First-principles data

CuNbO$_{3}$ (C2/m); the study of doping limits (r2SCAN, against HSE06's band edges); n-type doping limit below the conduction band minimum 0.86 eV; p-type Fermi-level pinning energy above the valence-band maximum 0.83 eV
Ag2HgSe2SnTe2 (C2, no. 5); the study of doping limits (r2SCAN+rVV10, against HSE06's band edges); n-type doping limit below the conduction band minimum -0.146 eV; p-type Fermi-level pinning energy above the valence-band maximum 0.23 eV
chalcopyrite In$_{0.5}$Al$_{0.5}$As (I$\bar{4}$2d); the study of doping limits (r2SCAN, against HSE06's band edges); n-type doping limit below the conduction band minimum -0.53 eV; p-type Fermi-level pinning energy above the valence-band maximum -0.34 eV
La$_{2}$CuInS$_{5}$ (Pnma); the study of doping limits (r2SCAN, against HSE06's band edges); n-type doping limit below the conduction band minimum 0.357 eV; p-type Fermi-level pinning energy above the valence-band maximum 0.08 eV
Ag$_{4}$HgGe$_{2}$S$_{7}$ (Cc); the study of doping limits (r2SCAN, against HSE06's band edges); n-type doping limit below the conduction band minimum 0.52 eV; p-type Fermi-level pinning energy above the valence-band maximum 0.48 eV; max(n-type doping limit below CBM, p-type doping limit above VBM) 0.52 eV
sanmartinite (ZnWO$_{4}$); the study of doping limits (r2SCAN, against HSE06's band edges); n-type doping limit below the conduction band minimum 0.01 eV; p-type Fermi-level pinning energy above the valence-band maximum 1.57 eV; doping limit (lesser of n-type and p-type) 0.01 eV
SnGeTe$_{3}$ (P2$_{1}$/c); the study of doping limits (r2SCAN+rVV10, against HSE06's band edges); n-type doping limit below the conduction band minimum -0.27 eV
Zn$_{2}$GeTe$_{4}$ (I$\bar{4}$2m); the study of doping limits (r2SCAN, against HSE06's band edges); n-type doping limit below the conduction band minimum 0.11 eV; p-type Fermi-level pinning energy above the valence-band maximum 0.15 eV; max(n-type doping limit below CBM, p-type doping limit above VBM) 0.15 eV
AgAlSeS (Cc); the study of doping limits (r2SCAN, against HSE06's band edges); n-type doping limit below the conduction band minimum 0.97 eV; p-type Fermi-level pinning energy above the valence-band maximum 0.04 eV; max(n-type doping limit below CBM, p-type doping limit above VBM) 0.97 eV
Ag$_{2}$MgGeTe$_{4}$ (I$\bar{4}$2m); the study of doping limits (r2SCAN, against HSE06's band edges); n-type doping limit below the conduction band minimum 0.37 eV; p-type Fermi-level pinning energy above the valence-band maximum 0.00 eV; doping limit (lesser of n-type and p-type) 0.00 eV
Be2Ge2AsP3 (C2); the study of doping limits (r2SCAN, against HSE06's band edges); n-type doping limit below the conduction band minimum 0.08 eV; p-type Fermi-level pinning energy above the valence-band maximum -0.24 eV
Fe$_{3}$Al$_{2}$Si$_{3}$ (P$\bar{1}$); the study of doping limits (r2SCAN, against HSE06's band edges); n-type doping limit below the conduction band minimum 0.545 eV; p-type Fermi-level pinning energy above the valence-band maximum -0.02 eV
AgHg$_{2}$AlTe$_{4}$ (Pmn2$_{1}$); the study of doping limits (r2SCAN, against HSE06's band edges); n-type doping limit below the conduction band minimum 0.06 eV; p-type Fermi-level pinning energy above the valence-band maximum 0.21 eV; doping limit (lesser of n-type and p-type) 0.06 eV
ordered Bi$_{2}$Te$_{2.5}$S$_{0.5}$ (Cm); the study of doping limits (r2SCAN+rVV10, against HSE06's band edges); n-type doping limit below the conduction band minimum 0.04 eV; p-type Fermi-level pinning energy above the valence-band maximum -0.07 eV
ZnAl$_{2}$S$_{4}$ (Fd$\bar{3}$m); the study of doping limits (r2SCAN+rVV10, against HSE06's band edges); n-type doping limit below the conduction band minimum 0.34 eV; p-type Fermi-level pinning energy above the valence-band maximum 1.01 eV
Ca$_{4}$ZnO$_{5}$ (I4); the study of doping limits (r2SCAN, against HSE06's band edges); n-type doping limit below the conduction band minimum 1.284 eV; p-type Fermi-level pinning energy above the valence-band maximum 0.72 eV
CdInAlO$_{4}$ (Cmcm); the study of doping limits (r2SCAN, against HSE06's band edges); n-type doping limit below the conduction band minimum -0.36 eV; p-type Fermi-level pinning energy above the valence-band maximum 1.38 eV
β-NaFeO2-type MgSiN$_{2}$; the study of doping limits (r2SCAN+rVV10, against HSE06's band edges); n-type doping limit below the conduction band minimum 0.84 eV; p-type Fermi-level pinning energy above the valence-band maximum 0.64 eV; max(n-type doping limit below CBM, p-type doping limit above VBM) 0.84 eV
BaSm$_{2}$Te$_{4}$ (Pnma); the study of doping limits (r2SCAN, against HSE06's band edges); n-type doping limit below the conduction band minimum -0.62 eV; p-type Fermi-level pinning energy above the valence-band maximum -0.42 eV
scheelite LuVO$_{4}$; the study of doping limits (r2SCAN, against HSE06's band edges); n-type doping limit below the conduction band minimum -0.40 eV; p-type Fermi-level pinning energy above the valence-band maximum 1.22 eV
Al$_{2}$SnTe (I$\bar{4}$2d); the study of doping limits (r2SCAN+rVV10, against HSE06's band edges); n-type doping limit below the conduction band minimum 0.40 eV; p-type Fermi-level pinning energy above the valence-band maximum 0.27 eV
Ba$_{3}$ZnSb$_{2}$O$_{9}$ (P6$_{3}$/mmc); the study of doping limits (r2SCAN, against HSE06's band edges); n-type doping limit below the conduction band minimum 0.36 eV; p-type Fermi-level pinning energy above the valence-band maximum 1.43 eV
CuPt-ordered Ga2AsP (R3m); the study of doping limits (r2SCAN+rVV10, against HSE06's band edges); n-type doping limit below the conduction band minimum 0.10 eV; p-type Fermi-level pinning energy above the valence-band maximum -0.82 eV; max(n-type doping limit below CBM, p-type doping limit above VBM) 0.10 eV
CuZn$_{2}$GaTe$_{4}$ (I$\bar{4}$2m); the study of doping limits (r2SCAN, against HSE06's band edges); n-type doping limit below the conduction band minimum 0.82 eV; p-type Fermi-level pinning energy above the valence-band maximum 0.08 eV; max(n-type doping limit below CBM, p-type doping limit above VBM) 0.82 eV
pyrochlore Tm$_{2}$Ti$_{2}$O$_{7}$; the study of doping limits (r2SCAN, against HSE06's band edges); n-type doping limit below the conduction band minimum 0.80 eV; p-type Fermi-level pinning energy above the valence-band maximum 1.56 eV
Ti$_{3}$Sn$_{2}$O$_{10}$ (Cmm2); the study of doping limits (r2SCAN, against HSE06's band edges); n-type doping limit below the conduction band minimum -0.013 eV; p-type Fermi-level pinning energy above the valence-band maximum 1.51 eV
InNbO$_{3}$ (P1); the study of doping limits (r2SCAN, against HSE06's band edges); n-type doping limit below the conduction band minimum 0.20 eV
Mg$_{2}$SnSe$_{4}$ (Pnma); the study of doping limits (r2SCAN+rVV10, against HSE06's band edges); n-type doping limit below the conduction band minimum 0.32 eV; p-type Fermi-level pinning energy above the valence-band maximum 0.58 eV
PdN6O14 (P21/c); the study of doping limits (r2SCAN+rVV10, against HSE06's band edges); n-type doping limit below the conduction band minimum 1.881 eV
Ag$_{2}$ZnIn$_{2}$S$_{5}$ (Cm); the study of doping limits (r2SCAN, against HSE06's band edges); n-type doping limit below the conduction band minimum 0.147 eV
LiIn5S8 (F-43m); the study of doping limits (r2SCAN+rVV10, against HSE06's band edges); n-type doping limit below the conduction band minimum -0.658 eV; p-type Fermi-level pinning energy above the valence-band maximum 1.15 eV
Cd2SnGeP4 (I-4); the study of doping limits (r2SCAN, against HSE06's band edges); n-type doping limit below the conduction band minimum -0.16 eV; p-type Fermi-level pinning energy above the valence-band maximum 0.16 eV; doping limit (lesser of n-type and p-type) -0.16 eV